Computed values

Crystal	Symmetry	System	Functional	Remark	Result
Ag2BiO3	Pnna	r2SCAN-optimized geometry with lattice parameters a < b < c	PBEsol + Boltzmann transport with a constant mean free path	the same calculation in r2SCAN missed its lab check; its Fermi surface is small, so slight doping could change this greatly; so anisotropic that a polycrystal's value can lie far from the mean	295 K ordinary Hall coeff. (low field, B along a, − for electrons, + for holes) -327 ×10⁻¹⁰ m³/C; ordinary Hall effect (OHE) coefficient in a weak b-axis magnetic field at 295 K (negative for electrons) -192 ×10⁻¹⁰ m³/C; ordinary weak-field Hall coefficient at 295 K with the field along the c axis (negative for electron-like carriers) 192 ×10⁻¹⁰ m³/C; 295 K ordinary Hall coeff. (low field, avg. over directions, − for electrons, + for holes) -109 ×10⁻¹⁰ m³/C
wurtzite GaN with Lu on 8.33% of the cation sites	-	(0001) film at -3% biaxial strain, one quasi-random Ga44Lu4N48 cell, uniform polarization reversal through the layered hexagonal structure	r2SCAN meta-GGA	not checked against measurements	ferroelectric switching energy barrier 611.9 meV per formula unit; relative energy of the reversed state (initial state = 0, dopants not redistributed) 0.0 meV per formula unit; ½ΔP on switching, c-axis component 141.1 μC/cm2
Si(100)-(2×1) passivated with one H per dimer atom (two per dimer)	-	etch step H2O2(g) → H2O (near the surface, with no covalent bond to it) + O (on the site's own Si and its neighbour Si), with the surface's Si-Si (the named bond) parted (the first reaction of H2O2 near the Si-Si dimer bond of (*Ge)(*Si)(*SiH)SiH; Ge in place of one of the site's Si neighbours), 1.18 nm^2 surface supercell	HSE06-D3(BJ)//r²SCAN+rVV10 with a ωB97M-V cluster correction	r2SCAN+rVV10 missed its lab check on barriers; another bond may react more easily	ΔE‡ relative to the adsorbed state 1.36 eV; transition-state energy relative to the separated reactants 1.14 eV; reverse activation energy 6.65 eV; max_(i<j) (E_j − E_i) along the reaction path 1.36 eV
In-Ga-Zn oxide (amorphous, 2:1:1 metal atomic ratio)	-	Zn atom (neighbours O at 1.84, 1.87 and 1.98 Å; nearest metal Zn at 2.87 Å; 2.41 Å from the defect) at an O vacancy (charge +2; the missing O was bonded to 2 In, 1 Ga and 1 Zn; nearest metals In at 2.1 Å, Zn at 2.4 Å, Ga at 2.4 Å, In at 2.7 Å and In at 3.5 Å)	r2SCAN meta-GGA	such values missed their lab check; a learned potential made the glass; the structure isn't a minimum in HSE06	⁶⁷Zn NMR quadrupolar coupling parameter C_Q 52.8 MHz; EFG asymmetry parameter η 0.43
hafnon (hafnium silicate)	-	W interstitial (W_i)	r²SCAN with HSE06 band edges	a lower state may be missing; spin-orbit coupling matters here, and is left out; less sure for a partly filled d or f shell; the host's gap may be too narrow	(1+/2+) charge transition level above the VBM 4.29 eV; (1+/2+) charge transition level below the CBM 2.95 eV
the reaction TaBr5* + AlI2* → TaBr4* + AlBrI2* on Al-terminated Al3Ta(110)	-	-	r²SCAN+rVV10//rev-vdW-DF2	the same calculation in rev-vdW-DF2 missed its lab check; close to its periodic image, so may depend on the cell's size	activation energy relative to the separately adsorbed reactants 0.16 eV
OH-terminated amorphous SiO2 (4.1 OH nm⁻²)	-	reaction CHO2* + H2O → HCOOH + OH* at a full inhibitor layer of HCOOH (bound by HCOOH + OH* → CHO2* + H2O; 4.1 per nm²), 1.45 nm² supercell, gas pressure 10 Pa	transition-state theory on r²SCAN+rVV10	this method missed its lab check on layers' densities and losses; one patch of a glass that a learned potential made; the reference surface relaxed to a lower form; the slab has a lower form	250 °C desorption rate constant of the gaseous product, as log10(k/s⁻¹) 12.0; decadic logarithm of the reaction probability per incident molecule at 250 °C -2.4
Ge–H bond oxidation by peracetic acid (PAA) in water for the GeH(SiH3)F-H cluster model of SiGe	-	3 extra explicit H2O, [etchant] = 1 M, multistep oxidation pathway	ωB97M-V/SMD//B3LYP-D4	this method missed its lab check	E_el(reactant complex) − E_el(separated reactants) -33.4 kJ mol⁻¹; electronic energy of the adduct intermediate relative to the separated reactants -38.7 kJ mol⁻¹; ΔE_elec of the product complex vs. separated reactants -426.2 kJ mol⁻¹
non-crystalline InGaZnO4	-	O atom (bonded to 2 Ga and 2 Zn; 2.75 Å from the defect) at an O vacancy holding two H (charge +2; as one H on metal and a hydroxyl; the missing O was bonded to 2 Ga and 1 Zn; nearest metals Ga at 2.0 Å, Zn at 2.1 Å, Ga at 2.5 Å, Ga at 3.1 Å and In at 3.4 Å)	LAK on r²SCAN geometries	such values missed their lab check; a learned potential made the glass	¹⁷O C_Q 4.05 MHz
NiAl	Pm-3m	Ti migration by the vacancy mechanism, on Al's site, paired with a vacancy of Al	RPBE on r²SCAN geometries	the same calculation in r2SCAN missed its lab check; an upper bound	extrinsic diffusion activation energy (fixed vacancy concentration) 1.61 eV
zinc-blende silicon carbide	-	Ag replacing C (Ag_C), defect charge +3, carrier-phonon scattering not included	PBEsol (partly with r²SCAN force constants) + T-matrix and Boltzmann transport	the same calculation in r2SCAN missed its lab check on dopants that give free carriers; the defect's scattering is probably a little low; rough, as it's largely extrapolated to long waves; from a small supercell, whose images affect the defect strongly	κ_ph (T = 300 K, n_def = 1 × 10²¹ cm⁻³) 43.1 W m⁻¹ K⁻¹
reaction C2H(g) → C2(g) + H(g)	-	parent molecule: ethynyl radical	CCSD(T)//ωB97X-D3(BJ)	not checked against measurements	BDE(0 K) 4.87 eV
the transition state of the gas-phase oxidative addition Mo(CH2CHCH2)Cp(CO) + CH3CH2I → Mo(CH2CHCH2)(C2H5)CpI(CO)	-	singlet path	ωB97X-D3(BJ)	-	magnitude of the imaginary wavenumber 485 cm-1; sum of Hirshfeld charges on the atoms of the first reactant -0.05 e
clean (110) surface of RuAl	-	surface Ru atom (bonded to H, 6 Al and 4 Ru, and to C of the adsorbate; level with the adsorbate-free surface's top heavy atom) beside reacted Sn(NMe2)4 (split into C6H18N3Sn (on Al and Ru) and C2H6N (on Al and Ru)), adsorbed at an areal density of 1.00/nm²	PBEsol ΔSCF on r²SCAN+rVV10 geometries	its lab check passed, but had no case like this; its calibration, in a metal, may not carry over; other products may be lower	Ru 3d5/2 core-level binding energy relative to E_F (calibrated against one experimental peak) 278.61 eV
[ReO2(O2)(OH)(H2O)] (solvent: water)	-	roughly octahedral, singlet, ligand bound by 2 O; ligand, in any protonation state: peroxide	ωB97M-V/SMD//B3LYP-D4 with no outer waters	-	HOMO energy -10.398 eV; LUMO level (possibly a diffuse orbital) -0.907 eV; solvation energy ΔE_solv in implicit solvent -100.3 kJ mol⁻¹; dipole moment μ 8.12 D
additional N atom in a-TaN	-	not ZPE-corrected, mean across cells	PBEsol on rescaled r²SCAN geometries	not checked against measurements; the glass itself settled at a site, which makes this unsure; a most stable site has a host atom moved to another place, and a lower one may have been missed; exchange with the host's own atoms wasn't searched, and may be easier; for H in metallic glasses such barriers are mostly above the measured ones; a learned potential made the glass	diffusion activation energy 3.24 eV